## trigonal Ni2Al3 (space group P-3m1), vacancy-mediated migration of Ta, Ni-site substitutional–vacancy pair, vacancy also on the Ni site
r2SCAN meta-GGA results
remark: this method missed its lab check; may not be converged with the cell's size; an upper bound
activation energy of diffusion at a fixed vacancy concentration: 0.94 eV

## tetragonal WSi2 (space group I4/mmm), vacancy-mediated migration of Ir, W-site substitutional–vacancy pair, vacancy also on the W site
PBEsol on r2SCAN geometries results
remark: the same calculation in r2SCAN missed its lab check; may not be converged with the cell's size; an upper bound
activation energy of diffusion at a fixed vacancy concentration: 6.34 eV

## orthorhombic TiSi (space group Pnma), vacancy-mediated migration of Pt, on the Si site, paired with a V_Si, axes b < c < a
optB86b-vdW on r2SCAN geometries results
remark: the same calculation in r2SCAN missed its lab check; an upper bound
activation energy of diffusion at a fixed vacancy concentration: 2.71 eV

## cubic NbC (space group Fm-3m), vacancy-mediated migration of Zn, C-site substitutional–vacancy pair, vacancy also on the C site
RPBE on r2SCAN geometries results
remark: the same calculation in r2SCAN missed its lab check; the ideal crystal is unstable in this method
activation energy of diffusion at a fixed vacancy concentration: 2.53 eV